crystal; case; theory; remark; absolute vacuum-level difference between the two surfaces [eV]
unsupported AlN(110) film (NaCl structure, Fm-3m, 10 cation layers); 2×2 cell, with 2 H2O taken up on each face per 46 Å² cell; r²SCAN on r²SCAN+rVV10 geometries; "not checked against measurements; sensitive to the arrangement of H"; 0.01
a free-standing (010) film of 6 cation layers cut from polar orthorhombic (Pca21) ZrO2; polar axis c, with 4 H2O taken up on each face per 27 Å² cell; HSE06 on r²SCAN+rVV10 geometries; "not checked against measurements; some molecules are loosely bound and turn easily; sensitive to the arrangement of H"; 0.02